Computed values

DFT-r2SCAN gives Cl_O-doped cubic SrTiO₃ (Pm-3m) at 1.23% O-site occupancy (6.2×10^20 cm^-3) (periodic dopants in the neutral charge state, lattice vectors of the r2SCAN-relaxed undoped host, spin-orbit effects omitted) (remark: the same calculation in HSE06 missed its lab check; forms that distort the whole host were lower) an EF relative to the VB edge of 2.458 eV, an optical m* for n-type carriers of 0.720 m_0 and an ωp (unscreened) of 1.09 eV.

HSE06 on r2SCAN geometries predicts that an O atom (bonded to 2 In and 1 Ga; to 2 In, 1 Ga and 1 Zn without the defect; 1.62 Å from the defect) at interstitial H (charge -1; as a hydroxyl; nearest metals Zn at 2.1 Å, Zn at 2.3 Å, Zn at 2.4 Å, In at 2.5 Å and In at 2.7 Å) in non-crystalline In–Ga–Zn oxide with [In]:[Ga]:[Zn] = 2:1:3 (remark: such values missed their lab check; a learned potential made the glass; the structure isn't a minimum in HSE06; metals trap two of the electrons, and in HSE06 such forms are almost never as stable as charge +1; includes a lasting rearrangement of the glass) has a C_Q (e²qQ/h) of ¹⁷O of -3.97 MHz.